Calculations on the Mg-Pd-Cu compound Mg4Pd3Cu (Cmcm, orthorhombic) with PET-MAD-S 1.6 (machine-learned potential) yield a Hill shear modulus of 28.47 GPa, a modulus of elasticity (Hill average) of 76.91 GPa, a frequency of the highest optical mode at Γ in the computed cell of 314.1 cm-1, a relative energy vs. I4/mmm ordering of -0.276 meV atom⁻¹, a Poisson's ratio (Voigt–Reuss–Hill average) of 0.351 and a polycrystalline longitudinal sound velocity of 4.400 km/s.
With EAM (force field), we obtain for the Ni-Au compound Ni7Au2 (P-31m, trigonal) a Hill shear modulus of 46.09 GPa, a modulus of elasticity (Hill average) of 124.7 GPa, a C11 of 215.1 GPa, a C12 of 111.5 GPa, a C13 of 95.13 GPa and a C33 of 238.1 GPa.
Calculations on Cs2HfF4I2 (I4/mmm, tetragonal) with PET-MAD-S 1.6 (machine-learned potential) yield a Hill shear modulus of 4.30 GPa, a modulus of elasticity (Hill average) of 11.47 GPa and a Poisson's ratio (Voigt–Reuss–Hill average) of 0.334.
With DFT-PBEsol, we obtain for the Ca-Pt-Ag compound CaPt4Ag (F-43m, cubic) a Hill shear modulus of 76.31 GPa, a modulus of elasticity (Hill average) of 199.6 GPa, a C11 of 249.4 GPa, a C12 of 134.4 GPa, a C44 of 92.28 GPa and a Poisson's ratio (Voigt–Reuss–Hill average) of 0.307.
With MACE-MPA-0 (machine-learned potential), we obtain for ZnB2GeO6 (R-3) a Hill shear modulus of 79.14 GPa, a modulus of elasticity (Hill average) of 203.9 GPa, a C11 of 364.4 GPa, a C12 of 119.6 GPa, a C13 of 72.39 GPa and a C33 of 234.9 GPa.
With PET-OMat-S (machine-learned potential), we obtain for the Ir-Ag-Zn-Ga compound IrAgZnGa (F-43m, cubic) (on the lattice of IrRhZnGa) a Hill shear modulus of 42.07 GPa, a modulus of elasticity (Hill average) of 118.5 GPa, a C11 of 229.2 GPa, a C12 of 210.0 GPa, a C44 of 99.01 GPa and a Poisson's ratio (Voigt–Reuss–Hill average) of 0.409.
Calculations on the In-Cu-Sn-Bi compound InCu2SnBi (C2/m, monoclinic) with MACE-MPA-0 (machine-learned potential) yield a Hill shear modulus of 12.09 GPa, a modulus of elasticity (Hill average) of 33.23 GPa, a Poisson's ratio (Voigt–Reuss–Hill average) of 0.374, a polycrystalline longitudinal sound velocity of 2.691 km/s, a transverse wave speed c_T in a polycrystalline solid of 1.206 km/s and a Debye temperature from elastic constants of 142.9 K.
With MACE-MPA-0 (machine-learned potential), we obtain for Fe3RuNi8 (C2/m) a Hill shear modulus of 101.9 GPa, a modulus of elasticity (Hill average) of 263.1 GPa, a Poisson's ratio (Voigt–Reuss–Hill average) of 0.290, a polycrystalline longitudinal sound velocity of 6.230 km/s, a transverse wave speed c_T in a polycrystalline solid of 3.386 km/s and a Debye temperature from elastic constants of 498.4 K.
With MACE-MPA-0 (machine-learned potential), we obtain for the Ru-Co compound Ru3Co5 (Pmm2, orthorhombic) a Hill shear modulus of 118.0 GPa, a modulus of elasticity (Hill average) of 301.8 GPa, a Poisson's ratio (Voigt–Reuss–Hill average) of 0.279, a polycrystalline longitudinal sound velocity of 6.083 km/s, a transverse wave speed c_T in a polycrystalline solid of 3.369 km/s and a Debye temperature from elastic constants of 488.9 K.
With MACE-MPA-0 (machine-learned potential), we obtain for the Mn-Fe-Pd compound Mn2Fe5Pd (P4mm, tetragonal) a Hill shear modulus of 54.43 GPa, a modulus of elasticity (Hill average) of 141.9 GPa, a C11 of 167.9 GPa, a C12 of 82.84 GPa, a C13 of 112.5 GPa and a C33 of 135.6 GPa.
Calculations on the niobium copper telluride Nb4CuTe8 (F-43m, cubic) (on the lattice of V4CuTe8) with PET-OMat-S (machine-learned potential) yield a Hill shear modulus of 14.90 GPa, a modulus of elasticity (Hill average) of 41.94 GPa, a C11 of 112.2 GPa, a C12 of 56.94 GPa, a C44 of 9.60 GPa and a Poisson's ratio (Voigt–Reuss–Hill average) of 0.407.
Calculations on the calcium lead telluride CaPbTe2 (P4/mmm, tetragonal) with SG4 yield a Hill shear modulus of 23.93 GPa, a modulus of elasticity (Hill average) of 60.68 GPa, a C11 of 75.96 GPa, a C12 of 45.08 GPa and a C13 of 9.19 GPa.
With DFT-r2SCAN, we obtain for the magnesium gold aluminum telluride Mg2AuAlTe4 (I-42m, tetragonal) (on the lattice of Mg2AgAlTe4) a Hill shear modulus of 16.35 GPa, a modulus of elasticity (Hill average) of 43.49 GPa, a C11 of 57.02 GPa, a C12 of 35.64 GPa and a C13 of 35.72 GPa.
Calculations on the Hf-Mn-Ru compound Hf4MnRu (Pmmn, orthorhombic) with PET-OMat-S (machine-learned potential) yield a Hill shear modulus of 64.96 GPa, a modulus of elasticity (Hill average) of 168.6 GPa, a Poisson's ratio (Voigt–Reuss–Hill average) of 0.297, a polycrystalline longitudinal sound velocity of 4.144 km/s, a transverse wave speed c_T in a polycrystalline solid of 2.226 km/s and a Debye temperature from elastic constants of 280.5 K.
With PET-OMat-S (machine-learned potential), we obtain for the Ag-Ni-In compound AgNi3In (P-1, triclinic) a Hill shear modulus of 38.44 GPa, a modulus of elasticity (Hill average) of 104.6 GPa, a Poisson's ratio (Voigt–Reuss–Hill average) of 0.361, a polycrystalline longitudinal sound velocity of 4.359 km/s, a transverse wave speed c_T in a polycrystalline solid of 2.034 km/s and a Debye temperature from elastic constants of 281.2 K.
With PET-OMAD-S (machine-learned potential), we obtain for the Ca-Pt-Ga compound CaPtGa6 (P4/mmm, tetragonal) a Hill shear modulus of 19.48 GPa, a modulus of elasticity (Hill average) of 53.62 GPa, a C11 of 91.36 GPa, a C12 of 52.92 GPa, a C13 of 66.80 GPa and a C33 of 99.27 GPa.